Calculated properties

| formula | space group | case | method | surface energy [J/m2] |
|---|---|---|---|---|
| Ni4Al | #74 | (001) facet, 17.8-Å-thick slab | DFT-r2SCAN | 2.3 |